Computed values

lanthanum oxyiodide (LaOI) (P4/nmm, #129) by rev-vdW-DF2 → ΔEf -3.1 eV/atom
strontium gallium scandium sulfide SrGaScS4 (P4/nbm, #125) by r²SCAN0 → computed minimum direct energy gap 4.754 eV